| Formula | Space group | System | Method | Surface energy [J m-2] |
|---|---|---|---|---|
| La4Bi2Te | I-42d | (211) surface | DFT (r2SCAN) | 0.81 |